DFT results

Calculations on MgHg2O3 (P3m1) with r2SCAN0 yield a computed smallest direct gap of 0.961 eV.
With WC, we obtain for Lu2S2Te (Immm) a computed smallest direct gap of 2.042 eV.
With DFT-PBEsol, we obtain for ScAlN2 (R-3m) (+4.5% [1-100]/[11-20] shear strain) a computed smallest direct gap of 2.461 eV.
With SCAN+rVV10, we obtain for TiRhAs (F-43m) (uniaxial strain ∥ [111]: -1%) a computed smallest direct gap of 1.780 eV.
With RS-DDH, we obtain for SnPbSi2O8 (P2/m) a computed smallest direct gap of 2.852 eV.
Calculations on CaPb2SnTe4 (P2/m) (+1.2% uniaxial strain along [001]) with DFT-HSE06 yield a computed smallest direct gap of 0.920 eV, an energy relative to the unstrained cell of 0.724 meV/atom and a uniaxial stress, positive in tension of 0.579 GPa.
Calculations on MgTiO3 (R3c) (on the lattice of MgSnO3) with SOGGA11-X yield a computed smallest direct gap of 7.378 eV. When unstrained MgTiO3 (geikielite, R-3) is measured, the band gap is 3.7 eV.
With revM11, we obtain for Mg2CdO3 (P-3m1) (-0.8% biaxial strain in the (10-10) plane) a computed smallest direct gap of 9.760 eV.